Q: What does DD-PBE0 on HSE06 geometries give for O at an interstitial site in 4H-silicon carbide (P63mc, #186) (4H polytype, charge +1, spin 1/2, about Cs symmetry, nucleus: C with 4 Si at 1.85 to 1.90 Å, 2.78 Å from the atom with the most spin, mean of 2 alike)?
A: The isotropic ¹³C hyperfine coupling constant is 18.7 MHz, the dipolar ¹³C hyperfine coupling constant T (A∥ = a_iso + 2T) is 3.59 MHz and the net spin within the atom's Voronoi cell is 0.032 electrons.

Task: estimate the DFT-r2SCAN result for substitutional Na in cubic diamond (carbon) (charge state +1, 2 unpaired electrons) (remark: rough, as its spin state depends on the k-points).
Answer: distance of the sodium atom from its nominal lattice position 0.02 angstrom

Q: What does rev-vdW-DF2 give for a 2-atom Co cluster on monolayer WSe2 (unreacted with the surface) (remark: the same calculation in r2SCAN+rVV10 missed its lab check; an atom lies within the surface; rests on an intact structure that is metastable against reacting with the surface; the flat form isn't level)?
A: The energy of the heaped or upright form less the flat-lying form is 0.69 eV.

Task: estimate the RPBE//r2SCAN+rVV10 result for the reaction C2H5O* → C2H4 + OH* at a full inhibitor layer of ethanol (bound by EtOH → C2H5O* + ½ H2; 6.7 per nm²) on clean W(110) surface (slab cell with a surface area of 1.48 nm²) (remark: r2SCAN+rVV10 missed its lab check on layers' densities and losses).
Answer: activation energy Ea 1.19 eV, greatest barrier out of a local minimum on the reaction path 1.81 eV, energy change of reaction, with the products still adsorbed 0.80 eV, energy of reaction to the separated products -0.11 eV and gaseous product desorption energy -0.91 eV

Task: estimate the PBE0-D3(BJ)//ωB97X-D3(BJ) result for the homogeneous gas reaction NbCl5 + H → NbCl4 + HCl (abstraction by H) (remark: the same calculation in ωB97M-V missed its lab check on transition metals' reaction enthalpies).
Answer: ΔH_rxn at 298 K -141.6 kJ/mol

Task: estimate the DFT-HSE06 result for Au on Te's site in free-standing monolayer 2H-MoTe2 (remark: such sites, shapes and spins missed their lab check).
Answer: total magnetic moment (spin only) in charge state -1 2 Bohr magnetons, shortest Au–Mo interatomic distance at charge -1 2.74 angstrom and Au Bader charge, charge state -1 -0.44 e

Task: estimate the ωB97M-V//ωB97X-D3(BJ) result for gaseous TaCl2(OMe) (name: dichloro(methoxo)tantalum).
Answer: Ta 5d character of the excess-electron orbital in the relaxed anion 50 %, Ta 6s character of the excess-electron orbital in the relaxed anion 43 %, fraction of the relaxed anion's excess-electron orbital outside the occupied free-atom shells 5 % and root-mean-square orbital radius r_rms of the excess electron (relaxed anion) 2.0 angstrom

Q: What does PBE0-D3(BJ) on r2SCAN+rVV10 geometries give for the reaction Si-CH3 + HCl → Si-Cl + CH4 of one molecule with one Si-CH3 bond in organosilicate glass (SiCOH) with two methyl groups to three Si (modelled as Si27C18O45H54) (at one 1.85 Å bond picked as typical, with the attacked Si bonded to 3 O and 1 C, and the leaving C to 3 H and 1 Si at angles of 108°, 112° and 113° to the bond) (remark: barely checked against measurements; the glass is a bond-switching model; probably about 0.2 eV too low, to judge by coupled cluster on molecules)?
A: The saddle-point energy (isolated molecule + pristine glass taken as zero) is 1.70 eV and the activation energy relative to the molecule's lowest-energy state next to the bond is 2.08 eV.

Q: What does PBEsol (partly with r2SCAN force constants) + 3- and 4-phonon and isotope scattering give for monoclinic zirconia (P21/c, #14) (remark: not checked against measurements; the host's anharmonic force constants fit less well than usual)?
A: The ⟨τph⁻¹⟩ (1.5 THz, 300 K) is 54 ns⁻¹, the ⟨τph⁻¹⟩ (2 THz, 300 K) is 86 ns⁻¹, the ⟨τph⁻¹⟩ (3 THz, 300 K) is 170 ns⁻¹, the ⟨τph⁻¹⟩ (4 THz, 300 K) is 270 ns⁻¹, the ⟨τph⁻¹⟩ (6 THz, 300 K) is 480 ns⁻¹ and the ⟨τph⁻¹⟩ (8 THz, 300 K) is 710 ns⁻¹.

Q: What does DFT-r2SCAN give for a Zn atom (bonded to 4 O at 1.93 to 2.05 Å) in a-InGaZnO4 at a low density of 4.75 g/cm³ (quenched sample no. 1, free of defects) (remark: such values missed their lab check; a learned potential made the glass)?
A: The ⁶⁷Zn NMR quadrupolar coupling parameter C_Q is -15.9 MHz and the η (EFG) is 0.64.

Task: estimate the r2SCAN on HSE06 geometries result for an Au–N defect pair (Au_Si–N_Si) in silicon (Si) (charge 0, spin 1, about C3v symmetry, nucleus: Si with 4 Si at 2.35 to 2.36 Å, 7.7 Å from the atom with the most spin, mean of 6 alike) (remark: the ground state is unsure; the isotropic part lacks core polarization).
Answer: ²⁹Si a_iso -4.86 MHz and anisotropic ²⁹Si hyperfine constant b (A∥ = a + 2b) -1.14 MHz

Task: estimate the PBE0-D3(BJ)/SMD//B3LYP-D4 with no outer waters and a literature proton hydration energy result for the reaction [Zr(OH)4(H2O)2] + HCO3⁻ + H⁺ ⇌ [Zr(CO3)(OH)2(H2O)3] + H2O in aqueous solution (ligand, in any protonation state: carbonate) (remark: not checked against measurements, and ωB97M-V/SMD's mean absolute error on binding constants is 8.1 log units).
Answer: base-10 logarithm of the equilibrium constant at 25 °C 12.0

Q: What does harmonic transition-state theory on optB88-vdW//rev-vdW-DF2 give for CCC(a) → C2(a) + C(a) on the ruthenium (10-11) surface (remark: the same calculation in rev-vdW-DF2 missed its lab check on barriers)?
A: The log10 of the forward rate coefficient in s⁻¹ at 200 °C is 4.3, the log10 of the forward rate coefficient in s⁻¹ at 300 °C is 5.9, the log10 of the forward rate coefficient in s⁻¹ at 400 °C is 7.0 and the log10 of the reverse rate coefficient in s⁻¹ per surface site at 300 °C, for unit coverages of the reacting species is 0.5.

Q: What does DFT-r2SCAN give for polar orthorhombic (Pca21) HfO2 with Dy on 12.5% of the cation sites and compensating vacancies on 3.12% of the O sites (stress-free, one quasi-random Hf28Dy4O62 cell, uniform polarization reversal with the polar and spacer layers swapping roles) (remark: the same calculation in r2SCAN+rVV10 missed its lab check; real films switch at far lower fields)?
A: The intrinsic coercive field from the maximum slope of the switching path, forward is 9.9 MV/cm and the Ec,int from the path's maximum slope, backward direction is 3.5 MV/cm.

Task: estimate the scalar-relativistic PBE0 result for the Pd–I pair (neutral atoms, isolated) (lowest electronic state found, relative to the separated-atom limit) (remark: not checked against measurements).
Answer: energy relative to the separated atoms at R = 1.4 Å 44.75 eV, energy relative to the separated atoms at R = 1.5 Å 27.93 eV, energy relative to the separated atoms at R = 1.6 Å 17.03 eV, energy relative to the separated atoms at R = 1.8 Å 5.278 eV, energy relative to the separated atoms at R = 2 Å 0.347 eV and energy relative to the separated atoms at R = 2.2 Å -1.561 eV

Q: What does RPBE//rev-vdW-DF2 give for CO adsorbed on Si-terminated tetragonal MoSi2(112) (remark: the same calculation in rev-vdW-DF2 missed its lab check on binding energies)?
A: The Gibbs free energy change on adsorption (harmonic) at 200 °C and 10 Pa is 0.85 eV, the Gibbs free energy change on adsorption (harmonic) at 300 °C and 10 Pa is 1.09 eV and the Gibbs free energy change on adsorption (harmonic) at 400 °C and 10 Pa is 1.32 eV.